Computed values

## CrLiCs2Br6 (P-3m1), (10-10) surface plane, 19.3 Å film
r²SCAN results
electron affinity χ: 3.7 eV

## Ni2PtF8 (C2/m), (110) surface, 10.8 Å film
HISS results
remark: not the ground state
electron affinity χ: 3.7 eV

## Al5ScN6 (P31m), (10-10) surface plane, 14.3 Å film
PBEsol results
electron affinity χ: 2.9 eV

## VGdO4 (I41/a), (001) surface plane, 8.5 Å film
BEEF-vdW results
electron affinity χ: 4.8 eV